Simulation summary

Formula; Symmetry; System; Method; Result; expt.
Cs2TlAgF6; Fm-3m; -; r2SCAN+rVV10; formation energy -2.36 eV per atom; -
D8m Si3W5; -; -; r²SCAN; "density 14.58 g/cm³; energy above competing phases 20 meV/atom; cohesive energy 6.89 eV/atom; states at Fermi level 0.46 per eV per atom"; density = 14.523 g/cm³ (tetragonal)
Co2MnSn; Fm-3m; -; r²SCAN; "shear modulus 92 GPa; Young's modulus 235 GPa"; -
ScNb2O6; P21/c; -; r2SCAN+DMFT at 600 K, paramagnetic; "mass enhancement by DMFT 1.29; electronic heat capacity coefficient γ by DMFT, per formula unit 12.6 mJ/(mol K²); instantaneous local moment by DMFT 1.39 μB; lasting local moment by DMFT 0.20 μB; paramagnet's gap by DMFT 0.0 eV"; -
ScZr6N8; Fm-3m; -; r²SCAN; "density 6.25 g/cm³; energy above competing phases 28 meV/atom; cohesive energy 7.00 eV/atom; states at Fermi level 0.16 per eV per atom"; -
Fe13Si2; P-1, no. 2; -; r²SCAN; "largest atomic moment 2.75 μB; magnetisation 2.19 T; size of the spin polarisation at Fermi level 30 %; lead of parallel spins over the best other order 55 meV per magnetic atom"; -
Fe13Ir3; P4/mmm, no. 123; -; r²SCAN; bulk modulus 206 GPa; -
Co2B; I4/mcm; (112) surface; r²SCAN; surface energy 2.77 J/m²; -